formula, symmetry, case, functional, remark, formation energy [eV/atom], measured
NiRb2CsF6, R-3, -, PBE+U, -, -2.62, -
AgIn4, I4/mmm, -, DFT (LDA), doubtful: it includes the strain energy of another functional's geometry, 0.02, -
perovskite BiKO3, -, -, MACE-MPA-0 (machine-learned potential), -, -1.24, -
ordered SnS1.5Se0.5, P-3m1, -, optB86b-vdW, doubtful: it includes the strain energy of another functional's geometry, -0.22, -
SrAl2B2S7, R32, -, rSCAN, -, -1.07, -
ordered PbHf0.5Ti0.5O3, R3m, -, LAK, doubtful: it includes the strain energy of another functional's geometry, -2.78, -
Fe4NbHf, F-43m, -, DFT-PBEsol, doubtful: it includes the strain energy of another functional's geometry, -0.26, -
HfZrN2, P-3m1, -, AM05, doubtful: it includes the strain energy of another functional's geometry, -1.87, -
Na4TeO5, P-1, -, DFT-PBE, doubtful: it includes the strain energy of another functional's geometry, -1.36, -
cubic LaH2, -, initial structure: fluorite, PET-OMat-S (machine-learned potential), -, -0.66, formation enthalpy = -48.3 kcal/mol (298 K)
ReSSe, P63mc, -, DFT-r2SCAN, doubtful: it includes the strain energy of another functional's geometry, -0.20, -
OsSi, P63/mmc, from an initial WZ structure, DFT (LDA), -, 0.53, "OsSi (P213): formation enthalpy = -65.2 kJ/mol, or -0.338 eV/atom (298 K)"
Ta2Ag2P3Cl3, Amm2, -, DFT-PBE, -, -0.35, -
Mg2In3As3, P4mm, -, PET-OMat-S (machine-learned potential), doubtful: it relaxed to a cell whose proportions differ from the given one's by over 8%, -0.01, -
NbMoSe4, Cmmm, -, vdW-DF, doubtful: it includes the strain energy of another functional's geometry, -0.42, -
ordered PbHf0.5Ti0.5S3, Pmm2, -, PET-OMat-S (machine-learned potential), -, -0.95, -
VRb2F7, Pmmn, -, PBE+U, -, -2.97, -
In4O3, P21/m, -, r2SCAN+rVV10, doubtful: it includes the strain energy of another functional's geometry, -1.18, -
NaSb, F-43m, -, PBE+D3(BJ), -, 0.70, "NaSb (P21/c): formation enthalpy = -66.2 kJ/mol, or -0.343 eV/atom"
TiTaSe4, P-3m1, -, rVV10, doubtful: it includes the strain energy of another functional's geometry, -0.89, -
Zn3Mg3S5Se, P3m1, -, DFT-PBEsol, -, -1.07, -
ordered Sn0.5Ge0.5Sb2Se4, P2/m, -, PET-OMat-S (machine-learned potential), -, -0.07, -
ZrTi3O8, Pm, -, MACE-MPA-0 (machine-learned potential), doubtful, -3.25, -
Be4HgTe5, I-4m2, -, SevenNet-l3i5 (machine-learned potential), -, -0.32, -